formula; symmetry; functional; result
C14 Laves phase TaFe2; -; r²SCAN; "plasma frequency 2.88 eV; rms Fermi velocity 2.27 ×10⁵ m/s; resistivity times mean free path 14.9 ×10⁻¹⁶ Ω m²; lowest plasma frequency 2.74 eV; highest plasma frequency 2.95 eV; resistivity times mean free path along best axis 14.5 ×10⁻¹⁶ Ω m²"
V6C3N; R3, No. 146; r²SCAN; "plasma frequency 3.20 eV; rms Fermi velocity 2.31 ×10⁵ m/s; resistivity times mean free path 12.0 ×10⁻¹⁶ Ω m²; lowest plasma frequency 2.74 eV; highest plasma frequency 3.97 eV; resistivity times mean free path along best axis 8.32 ×10⁻¹⁶ Ω m²"
Y2ScPt7P3; I-4m2; r²SCAN; "plasma frequency 3.19 eV; rms Fermi velocity 4.36 ×10⁵ m/s; resistivity times mean free path 23.8 ×10⁻¹⁶ Ω m²; lowest plasma frequency 1.91 eV; highest plasma frequency 3.67 eV; resistivity times mean free path along best axis 18.0 ×10⁻¹⁶ Ω m²"
Sr2CuIn3; Fmmm; r²SCAN; "plasma frequency 3.85 eV; rms Fermi velocity 5.50 ×10⁵ m/s; resistivity times mean free path 20.4 ×10⁻¹⁶ Ω m²; lowest plasma frequency 3.47 eV; highest plasma frequency 4.47 eV; resistivity times mean free path along best axis 14.6 ×10⁻¹⁶ Ω m²"
Mn2RuSi; F-43m; r²SCAN; "plasma frequency 2.43 eV; rms Fermi velocity 2.25 ×10⁵ m/s; resistivity times mean free path 20.9 ×10⁻¹⁶ Ω m²"
Hf4Ir7Si6; Im-3m, No. 229; r²SCAN; "plasma frequency 2.41 eV; rms Fermi velocity 4.14 ×10⁵ m/s; resistivity times mean free path 35.6 ×10⁻¹⁶ Ω m²"
LaAg2Zn3; Cmcm, No. 63; r²SCAN; "plasma frequency 4.12 eV; rms Fermi velocity 4.87 ×10⁵ m/s; resistivity times mean free path 15.3 ×10⁻¹⁶ Ω m²; lowest plasma frequency 3.98 eV; highest plasma frequency 4.27 eV; resistivity times mean free path along best axis 13.9 ×10⁻¹⁶ Ω m²"
Mg3Ru2CuSn3; P-62m; r²SCAN; "plasma frequency 3.37 eV; rms Fermi velocity 4.24 ×10⁵ m/s; resistivity times mean free path 20.5 ×10⁻¹⁶ Ω m²; lowest plasma frequency 3.15 eV; highest plasma frequency 3.48 eV; resistivity times mean free path along best axis 20.2 ×10⁻¹⁶ Ω m²"
NiIr4CuGa2; P4/mmm, No. 123; r²SCAN; "plasma frequency 5.37 eV; rms Fermi velocity 5.81 ×10⁵ m/s; resistivity times mean free path 11.5 ×10⁻¹⁶ Ω m²; lowest plasma frequency 5.15 eV; highest plasma frequency 5.47 eV; resistivity times mean free path along best axis 10.8 ×10⁻¹⁶ Ω m²"
Co3Al; Cmcm; r²SCAN; "plasma frequency 5.90 eV; rms Fermi velocity 4.69 ×10⁵ m/s; resistivity times mean free path 9.38 ×10⁻¹⁶ Ω m²; lowest plasma frequency 5.54 eV; highest plasma frequency 6.08 eV; resistivity times mean free path along best axis 8.76 ×10⁻¹⁶ Ω m²"
VIrGe; P-6m2, No. 187; r²SCAN; "plasma frequency 4.15 eV; rms Fermi velocity 3.97 ×10⁵ m/s; resistivity times mean free path 12.8 ×10⁻¹⁶ Ω m²; lowest plasma frequency 2.93 eV; highest plasma frequency 4.64 eV; resistivity times mean free path along best axis 10.3 ×10⁻¹⁶ Ω m²"
SrPdCuSn2; I-4m2; r²SCAN; "plasma frequency 5.41 eV; rms Fermi velocity 7.61 ×10⁵ m/s; resistivity times mean free path 13.6 ×10⁻¹⁶ Ω m²; lowest plasma frequency 5.22 eV; highest plasma frequency 5.77 eV; resistivity times mean free path along best axis 13.6 ×10⁻¹⁶ Ω m²"